First-principles data

With PBEsol on HSE06 geometries, we obtain for Ge on C's site next to O on C's site in C (Fd-3m) (charge +1, spin 1/2, about Cs symmetry, nucleus: C with 3 C at 1.48 to 1.50 Å, with the most spin) an isotropic ¹³C hyperfine coupling a of 92.9 MHz, an axial ¹³C hyperfine coupling b (A∥ = a + 2b) of 68.5 MHz and a net spin on the atom (in its Voronoi cell) of 0.582 electrons.
Calculations on an In atom (bonded to 6 O; 3.68 Å from the defect) at an O vacancy holding one H (charge +1; as H on metal; the missing O was bonded to 3 Ga; nearest metals Ga at 2.0 Å, Ga at 2.1 Å, Ga at 2.2 Å, In at 3.5 Å and In at 3.7 Å) in amorphous indium gallium oxide with an atomic In:Ga ratio of 1:5 with r2SCAN (remark: not checked against measurements; a learned potential made the glass; without the cell's charged background, about 0.2 eV higher per unit of positive charge; with the core hole its sign may differ) yield an initial-state In 1s binding-energy shift (relative to its element's mean in the defect-free film) of 0.14 eV and an initial-state In 1s binding-energy shift (relative to the same atom without the defect) of 0.07 eV.
With PBE0-D3(BJ)/SMD//B3LYP-D4, we obtain for the aqueous oxidation of the SiHF-Si back bond at an edge site of an H-capped Si10 cluster modelling silicon (100), by H$_{2}$O$_{2}$ with HCl (3 more explicit waters, c(etchant) = 1 mol/L, etchant preassembled, oxidation in one step) (remark: this method missed its lab check) a Gibbs energy of the reactant complex relative to the separated reactants (25 °C) of 28.2 kJ/mol, a Gibbs energy of the transition state relative to the separated reactants (3 Si-O bonds form, Si-Si breaks, O-O breaks and 2 H transfers, 25 °C) of 83.5 kJ/mol and a Gibbs energy of the product complex relative to the separated reactants (25 °C) of -457.1 kJ/mol.
Calculations on solute Ni atoms in titanium monosilicide (TiSi) (Pnma, no. 62) (chemical-potential range limited by precipitation of the pure elements or by vacancies forming spontaneously, without other compounds as competing phases) with RPBE on r2SCAN geometries (remark: the same calculation in r2SCAN missed its lab check) yield an equilibrium activation energy of diffusion by Ti vacancies, from its most stable site (Ti-rich) of 8.66 eV and an equilibrium activation energy of diffusion by Ti vacancies, from its most stable site (Si-rich) of 4.29 eV.
With RPBE on r2SCAN geometries, we obtain for one impact of a neutral 50 eV Kr atom on fluorinated monoclinic HfO2(-111), with 18.3 F per nm² (incident along the normal, on a line that passes 1.14 Å from F 1.0 Å above the top and 1.30 Å from Hf 0.5 Å below the top, slab at 0 K) (remark: not checked against measurements; a longer run might end differently; one trajectory, not a mean; too near zero to tell its sign) a lasting energy change (of the relaxed slab and whatever left it, at rest, over the untouched slab and the free projectile) of -0.08 eV.
Calculations on CH$_{3}$CH(CH$_{3}$)OH(ads) → CH$_{3}$CH(CH$_{3}$)O(ads) + H(ads) on Rh(111) at a Cl precoverage of 6.0 nm⁻² (lateral cell area: 1.01 nm²) with harmonic transition-state theory on r2SCAN+rVV10//rev-vdW-DF2 (remark: the same calculation in rev-vdW-DF2 missed its lab check on clean surfaces' barriers; the slab's lower magnetic state isn't used; may be too fast, as any rise to the separated fragments isn't counted) yield a log10 of the forward rate constant in s⁻¹ (200 °C) of 1.4, a log10 of the forward rate constant in s⁻¹ (300 °C) of 3.3 and a log10 of the forward rate constant in s⁻¹ (400 °C) of 4.7.
Calculations on Hf-site-substituted SrHfO$_{3}$ in the perovskite structure (1 Ge per 8 f.u.) (equilibrium P$\bar{1}$ lattice, pseudocubic axes a, b, c from shortest to longest) with LDA (remark: the same calculation in PBEsol on the r2SCAN+rVV10 structure missed its lab check; functionals give different space groups) yield an optical permittivity along a of 4.44, an optical permittivity along b of 4.46 and an optical permittivity along c of 4.47.
Calculations on the band of the antisymmetric W-F stretch of F bonded to Ru and W (the higher in wavenumber of 2 such; one mode per cell) at the reacting site after the step WF6 → WF5* + F* on clean Ru(0001) surface (A$_{cell}$ = 1.0 nm²) with r2SCAN+rVV10 (remark: the product may have lower forms) yield a mean length of the stretching bonds of 1.983 Å and a Cartesian force constant between the bond's two atoms (along the bond) of 11.6 eV/Å².